DFT results

With PBEsol + SOC, we obtain for NiCuAuZn (space group Pmmm, orthorhombic) a resistivity ρ at 300 K of 6.1 uOhm cm.